MACE-MPA-0 (machine-learned potential) predicts that Al2Rh (Fm-3m) has a volume of 16.8 Å³/atom.